Simulation summary

MgPdZnGa2 (#11)
functional: r2SCAN
resistivity–mean free path product along the worst axis: 35.9 ×10⁻¹⁶ Ω m²